RuLuNaH6 (space group F-43m) | TM (remark: doubtful) | m_h* (harmonic average over directions) 8.528 m0
ZnBa3N2O (space group P4/mmm) | r2SCAN | a 4.107 Å | c-axis lattice parameter 9.166 Å | ρ 5.599 g/cm³ | mean nearest-neighbor separation 2.283 Å
BiSnCaBa (space group Pmmm) | PBEsol (remark: without LO-TO splitting) | highest phonon wavenumber at q = 0 (without LO–TO splitting) 142 cm-1
ordered Sc0.5Al0.5N (space group P4/mmm), +1.2% isotropic strain within the (001) plane | WC | theoretical minimum vertical band gap 0.647 eV
L12 PdPt3, constrained to the Pt3Ag lattice | HSE06 | N(E) within ~0.2 eV of E_F 1.201 states/eV per atom
ZnFr4P2 (space group R-3m) | PET-MAD-S 1.6 (machine-learned potential) | shear modulus (VRH average) 7.20 GPa | Young's modulus (Voigt–Reuss–Hill average) 18.87 GPa | second-order elastic constant C11 28.68 GPa | second-order elastic constant C12 14.09 GPa | second-order elastic constant C13 8.04 GPa | second-order elastic constant C33 32.46 GPa
Ca3Mg3In2 (space group P-62m) | r2SCAN | ρ 2.988 g/cm³ | mean nearest-neighbor separation 3.183 Å | a 8.071 Å | c-axis lattice parameter 4.165 Å | ⟨d⟩ from the In site to its 9 NNs 3.199 Å
Rb4AuI3 (space group Cmmm), at 2 GPa | PBEsol+D3 | average volume per atom 40.2 Å³/atom